Calculated properties

With MACE-MPA-0 (machine-learned potential), we obtain for antimony on the germanium site (Sb_Ge) in TiIrGe in P-62c (1 in 12) a substitution energy of 0.5 eV.
With HSE, we obtain for beryllium on the germanium site (Be_Ge) in pyrite-type GeN2 (1 in 16) a substitution energy of 1.4 eV.
With r²SCAN, we obtain for Zr substituting for Ti in γ-TiAl in P4/mmm (1 in 16) a substitution energy of 0.1 eV.
Calculations on copper on the iron site (Cu_Fe) in Zr4FeNi in I422 (1 in 4) with HSE yield a substitution energy of -0.9 eV.
With rev-vdW-DF2, we obtain for sulfur on the chlorine site (S_Cl) (site 1 of 3) in ordered RuCl2.5Br0.5 in Amm2 (1 in 20) (remark: doubtful: it includes the strain energy of another functional's geometry) a substitution energy of 0.6 eV.
Calculations on cadmium on the zinc site (Cd_Zn) in stannite Cu2ZnGeS4 (1 in 5) with HSE (remark: doubtful: it includes the strain energy of another functional's geometry) yield a substitution energy of 0.4 eV.
Calculations on manganese on the molybdenum site (Mn_Mo) in Chevrel-phase Mo3Te4 (1 in 12) with AM05 (remark: doubtful: it includes the strain energy of another functional's geometry) yield a substitution energy of 0.1 eV.
With DFT-LDA, we obtain for iodine on the tellurium site (I_Te) (next to 1 Hg and 3 Zn) in ordered Hg0.25Zn0.75Se0.25Te0.75 in P3m1 (1 in 12) (remark: doubtful: it includes the strain energy of another functional's geometry) a substitution energy of 0.6 eV.
Calculations on gold on the nickel site (Au_Ni) in Ra2IrNiO6 in Fm-3m (1 in 4) with GGA-PBEsol (remark: doubtful: the cell's symmetry or starting geometry may have kept it from a lower structure) yield a substitution energy of 2.7 eV.
With GGA-PBEsol, we obtain for ruthenium on the iridium site (Ru_Ir) in Zr5Ir3 in P6_3/mcm (1 in 12) a substitution energy of 0.9 eV.
Calculations on aluminum on the arsenic site (Al_As) (site 2 of 2) in Ca8As5S in I-4 (1 in 10) with DFT-LDA (remark: doubtful: it includes the strain energy of another functional's geometry) yield a substitution energy of 2.4 eV.
Calculations on zirconium on the tantalum site (Zr_Ta) in TiSi3TaC5 in P3m1 (1 in 4) with HSE (remark: doubtful: it includes the strain energy of another functional's geometry) yield a substitution energy of 0.1 eV.
Calculations on phosphorus on the sulfur site (P_S) (site 3 of 4) in Hf3NbS8 in P-3m1 (1 in 24) with HSE06+D3(BJ) yield a substitution energy of 3.3 eV.
With r²SCAN, we obtain for As substituting for Sn in Ag2Sn in C2/m (1 in 12) a substitution energy of 0.1 eV.
With HSE, we obtain for gallium on the aluminum site (Ga_Al) (site 3 of 3) in Sr2Au3AgAl4 in C222 (1 in 12) a substitution energy of -0.1 eV.
With GGA-PBEsol, we obtain for zirconium on the niobium site (Zr_Nb) in Nb2Ge in I4/mcm (1 in 16) a substitution energy of -0.5 eV.